{"compound": "TiSi4TaC6", "space_group": "P3m1, #156", "system": "V_C⁰ (site 4 of 6), supercell of 48 atoms", "method": "r²SCAN", "density of states within about 0.4 eV of the Fermi energy [states/eV per atom]": 0.205}
{"compound": "V6RuCo", "space_group": "Pm-3, #200", "system": "Ir_Co, 1/4 substitution", "method": "r2SCAN+rVV10", "substitution energy E_sub [eV]": -1.7}
{"compound": "Mn2Al2SiGe", "space_group": "Imma, #74", "method": "optPBE-vdW", "remark": "doubtful: it includes the strain energy of another functional's geometry", "enthalpy of mixing ΔH_mix from the P4/nmm end members MnAlGe and MnAlSi [meV per atom]": 3.037}
{"compound": "NaLiBe2As2", "space_group": "P-3m1, #164", "method": "PET-OMAD-S+D3(BJ) (machine-learned potential)", "formation energy [eV per atom]": -0.4}
{"compound": "CrCdO6I", "space_group": "P312", "system": "(11-20) surface, 10.2 Å film", "method": "r2SCAN+rVV10", "remark": "not the ground state", "largest on-site spin moment [Bohr magnetons]": 2.448}
{"compound": "Nb2V2N5", "space_group": "Cm", "method": "PET-MAD-S 1.6 (machine-learned potential)", "transverse acoustic velocity v_T in polycrystalline form [km/s]": 4.594, "elastic-constant Debye temperature T_D [K]": 697.4}
{"compound": "FeTi2O5", "space_group": "P-1, #2", "system": "V_Ti⁰, supercell of 32 atoms", "method": "r²SCAN", "largest on-site spin moment [Bohr magnetons]": 3.939}
{"compound": "Cd4HgO5 (100) surface", "space_group": "C2/m, #12", "system": "4.8 Å thick", "method": "DFT-LDA", "remark": "doubtful: it includes the strain energy of another functional's geometry", "specific surface energy [J/m^2]": 1.5}
{"compound": "CdSn7O8", "space_group": "P4mm, #99", "system": "Sb_Sn (site 1 of 7), 1/14 substitution", "method": "rVV10", "density of states within about 0.4 eV of the Fermi energy [states/eV per atom]": 0.122}
{"compound": "NiRhCo8Pt", "space_group": "Cm, #8", "method": "HISS", "remark": "doubtful: the run may have ended in a false, metastable or unconverged electronic or spin state", "net spin moment [μB/atom]": 1.6}
{"compound": "V2AuS4", "space_group": "Imm2, #44", "method": "GGA-PBEsol", "calculated electronic band gap [eV]": 0.0}
{"compound": "Ir2PdSi2 (100) surface", "space_group": "P4/mbm, #127", "system": "10.5 Å thick", "method": "HSEsol+SOC", "remark": "doubtful: it includes the strain energy of another functional's geometry", "specific surface energy [J/m^2]": 2.5}
{"compound": "rhombohedral B13C2", "system": "In_B (next to 2 C), 1/26 substitution", "method": "HSE", "remark": "doubtful: it includes the strain energy of another functional's geometry", "substitution energy E_sub [eV]": 2.6}
{"compound": "Na2BeGeAs2", "space_group": "P3m1, #156", "system": "Ge_i⁰, 54-site supercell, all Δμ = 0 relative to the elemental phases", "method": "PET-OMat-S (machine-learned potential)", "ΔE_f [eV]": 1.6}
{"compound": "CaPt2AlSi (100) surface", "space_group": "P4/nmm, #129", "system": "16.5 Å thick", "method": "HSE", "remark": "doubtful: it includes the strain energy of another functional's geometry", "specific surface energy [J/m^2]": 1.1}
{"compound": "BaSe2O5", "space_group": "C2/c", "system": "sheet, 1 layer", "method": "PBEsol+D3", "electron affinity (EA) [eV]": 2.8}
{"compound": "Cu6ZnGa", "space_group": "P-6m2", "system": "Li substituting for Ga, 1 in 6", "method": "HISS", "density of states within about 0.4 eV of the Fermi energy [states/eV per atom]": 0.219}
{"compound": "In2Ga2AlSb5 (100) surface", "space_group": "I-4m2, #119", "system": "8.9 Å thick", "method": "HSE", "electron affinity (EA) [eV]": 3.8}
{"compound": "Cd2SnO4", "space_group": "Pbam", "system": "Ge substituting for Cd, 25% Ge", "method": "HSE", "calculated largest gap near E_F [eV]": 1.575, "calculated E_gap (HOMO-LUMO) [eV]": 1.575}
{"compound": "K2MgCl2I2", "space_group": "I4/mmm, #139", "system": "V_Mg⁰, supercell of 35 atoms", "method": "r²SCAN", "calculated largest gap near E_F [eV]": 4.614, "calculated E_gap (HOMO-LUMO) [eV]": 0.000}
{"compound": "V4MnIr5", "space_group": "P4/mmm, #123", "method": "GAM", "remark": "doubtful", "largest on-site spin moment [Bohr magnetons]": 3.841}
{"compound": "Ti2WMoTe8", "space_group": "Pmm2, #25", "system": "Cr_Mo, 1/4 substitution", "method": "rVV10", "density of states within about 0.4 eV of the Fermi energy [states/eV per atom]": 0.724, "spin polarization P close to the Fermi level [%]": -1.23, "total magnetization of the cell [Bohr magnetons]": 2.894, "largest on-site spin moment [Bohr magnetons]": 2.482}
{"compound": "W3MoN4 (010) surface", "space_group": "Pmn21, #31", "system": "11.4 Å thick", "method": "r²SCAN", "specific surface energy [J/m^2]": 1.8}
{"compound": "Ge7Si4C3", "space_group": "Cm", "method": "r²SCAN", "lattice constant a [Å]": 6.305, "lattice parameter b [Å]": 3.640, "cell parameter along the c axis [Å]": 21.08}